CCSD(T)//PBE0-D3(BJ) run on gas-phase reaction Si(vinyl)F3 → SiF3 + vinyl (remark: not checked against measurements) finished: bond dissociation enthalpy at 298 K = 451.9 kJ/mol
ωB97M(2)//PBE0-D3(BJ) run on gas-phase reaction Ga(allyl)Cl2 → GaCl2 + allyl (remark: not checked against measurements) finished: bond dissociation enthalpy at 298 K = 250.9 kJ/mol